According to DD-PBE0 on HSE06 geometries, Ca on Al's site next to Zn on Al's site in α-Al2O3 [R-3c] (charge -1, spin 1/2, about C1 symmetry, nucleus: Zn with 5 O at 1.90 to 2.25 Å, part of the defect, 2.33 Å from the atom with the most spin) has a ⁶⁷Zn quadrupolar coupling constant CQ of 20.6 MHz and a spin-up minus spin-down electron count in the atom's Voronoi cell of 0.004 electrons.
At the r2SCAN on HSE06 geometries level, the complex formed by substitutional Zn on the Ga site and substitutional Mg on the Ga site in wurtzite GaN (charge 0, spin 1, about Cs symmetry, nucleus: Zn with 4 N at 1.97 to 2.08 Å, part of the defect, 2.08 Å from the atom with the most spin) (remark: probably depends on the cell's size) shows a ⁶⁷Zn quadrupolar coupling constant CQ of 20.8 MHz and a spin-up minus spin-down electron count in the atom's Voronoi cell of 0.059 electrons.
At the r2SCAN on HSE06 geometries level, Ag on Zn's site next to Sn on Zn's site in wurtzite ZnO [P63mc] (charge +2, spin 1/2, about C1 symmetry, nucleus: Zn with 4 O at 1.96 to 1.98 Å, 3.47 Å from the atom with the most spin) (remark: the sign means little, as η is near 1) shows a ⁶⁷Zn quadrupolar coupling constant CQ of 1.79 MHz.
At the PBEsol on HSE06 geometries level, N on O's site next to a vacancy of In in InGaZnO4 [P2/m] (Ga and Zn ordered in rows, charge -1, spin 1/2, on the In site with 6 O at a mean 2.19 Å and the O site with 1 Ga and 3 In at a mean 2.15 Å, about C1 symmetry, nucleus: Zn with 4 O at 1.93 to 2.10 Å, 2.92 Å from the atom with the most spin) (remark: this charge is never the stable one) shows a ⁶⁷Zn quadrupolar coupling constant CQ of 19.9 MHz and a spin-up minus spin-down electron count in the atom's Voronoi cell of 0.003 electrons.